[r²SCAN] KO5PPu (space group C2/c): ΔHf = -2.85 eV per atom
[r²SCAN] IrNb5 (space group Cmmm): ΔHf = -0.30 eV per atom
[r2SCAN+rVV10] C2H18F6N8O2Si (space group P-1): ΔHf = -1.01 eV per atom
[r²SCAN] Ni2Rh7 (space group P-31m): ΔHf = 0.04 eV per atom
[r²SCAN] Al2ScY2 (space group P4/mbm): ΔHf = -0.38 eV per atom
[r²SCAN] Al3AuCa (space group I4mm): ΔHf = -0.54 eV per atom
[r²SCAN] B2GdOs2 (space group Fddd): ΔHf = -0.51 eV per atom
[r2SCAN+rVV10] AgBaGdSeTe2 (space group Cmcm): ΔHf = -1.60 eV per atom
[r²SCAN] CaGaIrO6 (space group P-31c): ΔHf = -1.59 eV per atom
[r²SCAN] Mo2RhTa3 (space group P4/mmm): ΔHf = -0.32 eV per atom
[r2SCAN+rVV10] C5H6IN3O2 (space group P212121): ΔHf = -0.15 eV per atom
[r²SCAN] Hf5ZrFe6 (space group Cmmm): ΔHf = -0.11 eV per atom
[r2SCAN+rVV10] Br6CuSbTl (space group C2): ΔHf = -0.60 eV per atom
[r²SCAN] FeLaN3 (space group P-1): ΔHf = -0.67 eV per atom
[r²SCAN] Y5NS5 (space group C2/m): ΔHf = -2.24 eV per atom
[r²SCAN] AuC3Ta4 (space group P6_3/mmc): ΔHf = -0.60 eV per atom